Crystal & Space group & Case & Method & net spin moment [Bohr magnetons per atom] \\
\hline
FeIr8 & I4/mmm & (110) surface, 11.4 Å film & HSE06 & 0.4 \\